Computed values

Task: estimate the DFT-HSE06 result for the (010) facet of CoPt5 [Cmmm] (slab thickness = 5.8 Å).
Answer: E_vac − EF 5.55 eV

Task: estimate the DFT-r2SCAN result for the (110) facet of Ta2VW3 [P4/mmm] (slab thickness = 6.7 Å).
Answer: E_vac − EF 4.86 eV

Q: What does DFT-PBEsol give for the (101) facet of V2Fe3Al [P4/mmm] (slab thickness = 10.8 Å)?
A: The E_vac − EF is 3.89 eV.

Q: What does DFT-PBEsol give for the (110) facet of Sn2SSe2Te [Imm2] (slab thickness = 5.4 Å)?
A: The E_vac − EF is 4.71 eV.

Task: estimate the vdW-DF-C09 result for the (100) surface of IrCuZnGa [I-4m2] (7.6 Å film).
Answer: E_vac − EF 4.38 eV

Task: estimate the vdW-DF-cx result for a sheet of KOsOBr4 [C2/m] (1-layer) (remark: doubtful).
Answer: E_vac − EF 6.21 eV

Task: estimate the vdW-DF-cx result for the (100) surface of NiFe [P4/nmm] (6.1 Å film).
Answer: E_vac − EF 4.09 eV

Task: estimate the DFT-PBEsol result for the (010) surface of LaYFe2CGe2 [Cm] (6.0 Å film).
Answer: E_vac − EF 3.83 eV

Q: What does DFT-HSE06 give for the (010) facet of PtCu2Al [C2/m] (slab thickness = 5.5 Å)?
A: The E_vac − EF is 4.48 eV.

Q: What does DFT-HSE06 give for the (010) facet of ScMoB2 [Amm2] (slab thickness = 9.7 Å)?
A: The E_vac − EF is 3.57 eV.

Q: What does SCAN+rVV10 give for the (110) surface of MgHf2Zr [P4mm] (10.9 Å film)?
A: The E_vac − EF is 3.90 eV.

Task: estimate the DFT-PBEsol result for a (100) film of Hf4Se (about 8 Å thick, with Zr for the outermost Hf).
Answer: E_vac − EF 3.27 eV

Task: estimate the DFT-HSE06 result for the (0001) facet of In2Se [P-3m1] (slab thickness = 11.1 Å).
Answer: E_vac − EF 3.51 eV

Q: What does TM give for a sheet of HfMoSn3Se10 [Cm] (1-layer) (remark: doubtful)?
A: The E_vac − EF is 5.48 eV.

Task: estimate the DFT (LDA) result for the (11-20) facet of InAuCuBi [P3m1] (slab thickness = 4.3 Å).
Answer: E_vac − EF 4.71 eV

Task: estimate the HSE03 result for the (110) facet of full-Heusler TiFe2Si (slab thickness = 8.0 Å).
Answer: E_vac − EF 4.23 eV

Task: estimate the DFT-r2SCAN result for the (10-10) facet of Ta2Ni3Al [P63/mmc] (slab thickness = 12.6 Å).
Answer: E_vac − EF 4.35 eV

Task: estimate the DFT-PBEsol result for the (100) surface of Ta10W [C2/m] (11.7 Å film).
Answer: E_vac − EF 3.71 eV

Q: What does DFT-PBEsol give for the (0001) facet of PuCl3 [P63/m] (slab thickness = 10.4 Å) (remark: doubtful)?
A: The E_vac − EF is 5.21 eV.

Task: estimate the DFT-PBEsol result for a (100) film of Zr2Sn (thickness ~8 Å, Al replacing the outermost Sn atoms).
Answer: E_vac − EF 3.65 eV

Task: estimate the PBEsol+D3(BJ) result for the (100) facet of PbO2 [Pnma] (slab thickness = 8.1 Å).
Answer: E_vac − EF 6.91 eV

Q: What does DFT (LDA) give for a (001) film of MnBiSe2Br (approximately 13 Å thick) (remark: not the ground state)?
A: The E_vac − EF is 4.04 eV.

Q: What does DFT-PBEsol give for the (101) facet of Hf2Ge [I4/mcm] (slab thickness = 4.1 Å)?
A: The E_vac − EF is 3.84 eV.

Task: estimate the DFT-r2SCAN result for the (100) facet of CoPt3 [I4/mmm] (slab thickness = 5.7 Å).
Answer: E_vac − EF 5.25 eV